We ran vdW-DF2 on the (001) surface of Rb2Te5 in C2/m (10.2 Å film) (remark: doubtful: it includes the strain energy of another functional's geometry) and found that its surface formation energy is 0.2 J m-2. When monoclinic Rb₂TeO₂F₄ in C2/m is calculated with GGA-PBEsol, the bulk modulus K is 23 GPa. We ran N12 on tetragonal Mg₂ZnIn₈ in P4/mmm and found that its D(E) averaged from about 0.4 eV below to about 0.4 eV above E_F is 0.439 states/eV per atom. We ran GGA-PBEsol on orthorhombic Ir₃Fe₃Ni in Cmcm (remark: not the ground state) and found that its Fe–neighbour distance averaged over the 12 closest atoms is 2.567 Å. We ran LDA on hexagonal Y₃CuAl₃Si₂ in P6̄2m and found that its theoretical bandgap is 0.0 eV. When a (001) film of CdHgTe2 (about 12 Å thick (on the ordered crystal's own axes)) is calculated with WC, the theoretical bandgap is 1.0 eV. We ran GGA-PBEsol on the (10-10) surface of La3PdGa3Ge2 in P-62m (6.3 Å film) and found that its surface formation energy is 1.0 J m-2. When a cubic LaOH(110) slab in F4̄3m (6.0 Å thin film) is calculated with HSE, the E_vac − E_CBM is 0.8 eV. When the (010) surface of MgCd2O3 in Cc (15.6 Å film) is calculated with HISS, the theoretical bandgap is 3.0 eV. When a monoclinic Fe₂Co₃Ni₄(100) slab in C2/m (10.0 Å thin film) is calculated with TM, the D(E) averaged from about 0.2 eV below to about 0.2 eV above E_F is 0.950 states/eV per atom, the spin polarisation in the vicinity of the Fermi level is -65.74 % and the highest spin moment of any atom is 2.798 μ_B. When a neutral Ge vacancy (site 5 of 13) in SnGe13 in Cm (42-atom cell) is calculated with r²SCAN, the theoretical occupied-unoccupied gap is 0.000 eV. When a neutral vacancy on the As sublattice (site 1 of 6) in trigonal In₂BAs₃ in P3m1 (48-atom simulation cell) is calculated with MS1, the theoretical occupied-unoccupied gap is 0.000 eV. We ran PET-OMAD-S (machine-learned potential) on the (11-20) surface of Sr2AuN in R-3m (5.7 Å film) and found that its surface formation energy is 0.8 J m-2. We ran r²SCAN+rVV10 on vanadium incorporated on the Ti sublattice (site 2 of 2) in D024 TiPd₃ in P6₃/mmc (1-in-12 replacement) (remark: doubtful: the run may have ended in a false, metastable or unconverged electronic or spin state) and found that its D(E) averaged from about 0.4 eV below to about 0.4 eV above E_F is 0.352 states/eV per atom, its spin polarisation in the vicinity of the Fermi level is 25.30 %, its total magnetic moment per cell is 2.514 μ_B and its highest spin moment of any atom is 2.117 μ_B. We ran PET-OMat-S (machine-learned potential) on a neutral In vacancy (next to 3 Ca and 6 Mg) in CaMgIn in P31m (27-atom cell, from the pure elements) and found that its defect formation energy is 1.3 eV. We ran HSE on CaV2O5 in P21/m and found that its lattice parameter a is 5.008 Å, its unit-cell parameter b is 3.563 Å and its cell length c is 11.31 Å. We ran HSE on a monoclinic Al₂Ge₂O₇(010) slab in P2₁/c (4.8 Å thin film) and found that its theoretical bandgap is 4.9 eV. We ran GAM on Cl incorporated on the S sublattice (site 3 of 3) in triclinic W₃MoS₃Te₅ in P1 (1-in-6 replacement) (remark: doubtful: it includes the strain energy of another functional's geometry) and found that its substitutional energy is 1.0 eV. We ran HSE on a sheet of MgBi2Te4 and found that its IP is 5.5 eV. We ran WC on triclinic Y₂Sc₄As₃Te₃ in P1̄ (remark: doubtful: it includes the strain energy of another functional's geometry) and found that its mixing enthalpy with respect to R3̄m Sc₂AsTe and R3̄m Y₂AsTe is 10.10 meV atom⁻¹. When a rhombohedral Y₂N(101̄1) slab in R3̄m (8.9 Å thin film) is calculated with r²SCAN, the D(E) averaged from about 0.2 eV below to about 0.2 eV above E_F is 0.936 states/eV per atom. When the (11-20) surface of Sc3HfSn2C2 in P3m1 (8.3 Å film) is calculated with HISS, the theoretical bandgap is 0.0 eV. When a neutral vacancy on the Ge sublattice (site 1 of 3) in monoclinic Ge₃Sb₂SeTe₅ in Cm (33-atom simulation cell) is calculated with HSEsol, the D(E) averaged from about 0.4 eV below to about 0.4 eV above E_F is 0.233 states/eV per atom. We ran GGA-PBEsol on trigonal Zr₂Ni₄GaSb in P3̄m1 and found that its C33 is 245.2 GPa, its C44 is 72.68 GPa, its ν (Hill average) is 0.309, its v_L (polycrystal) is 5.566 km s⁻¹, its polycrystalline shear wave velocity is 2.926 km s⁻¹ and its elastic-constant Debye temperature T_D is 396.3 K. We ran r²SCAN on Zn incorporated on the Si sublattice in reidite (ZrSiO₄) (1-in-8 replacement) and found that its substitutional energy is 8.4 eV. We ran SCAN0 on La incorporated on the Ba sublattice in cubic Ba₂OsInO₆ in Fm3̄m (1-in-8 replacement) (remark: not the ground state) and found that its theoretical occupied-unoccupied gap is 1.293 eV, its total magnetic moment per cell is 11 μ_B and its highest spin moment of any atom is 2.215 μ_B. We ran HSE on a trigonal YF₃(0001) slab in P3̄c1 (10.4 Å thin film) and found that its surface formation energy is 0.5 J m-2. When a tetragonal MgVCo₂(110) slab in P4/mmm (6.1 Å thin film) is calculated with GGA-PBEsol, the surface formation energy is 2.1 J m-2. We ran BEEF-vdW on a sheet of SnGeTe3 in P-31m (1 layer) and found that its energy of cleavage is 0.2 J m-2. We ran GGA-PBEsol on a tetragonal Mg₆AuGa(100) slab in I4/mmm (9.8 Å thin film) and found that its D(E) averaged from about 0.2 eV below to about 0.2 eV above E_F is 0.376 states/eV per atom. We ran r²SCAN+rVV10 on trigonal Li₂ZrF₆ in P3̄1m and found that its formation energy is -3.7 eV/atom. When a neutral Cu antisite on the Ni site (site 1 of 3) in orthorhombic CoNi₃Cu₂Al₆ in Amm2 (24-atom supercell, elemental reference states) is calculated with GGA-PBEsol, the defect formation energy is 0.8 eV.